According to PET-OMat-S (machine-learned potential), tetragonal Al5Co4Mn in P4/mmm has a Voigt–Reuss–Hill shear modulus of 94.93 GPa, an isotropic Young's modulus in the Voigt–Reuss–Hill (VRH) scheme of 238.8 GPa, a c11 of 271.6 GPa, a c12 of 115.0 GPa, a c13 of 130.8 GPa and a c33 of 196.8 GPa. According to PET-OMAD-S (machine-learned potential), tetragonal AsCs2Mg4Rb2Sb3 in I4mm (keeping the Cs2K2Mg4Sb3As lattice) has a Voigt–Reuss–Hill shear modulus of 12.54 GPa, an isotropic Young's modulus in the Voigt–Reuss–Hill (VRH) scheme of 31.89 GPa, a c11 of 53.20 GPa, a c12 of 8.11 GPa, a c13 of 14.98 GPa and a c33 of 30.58 GPa.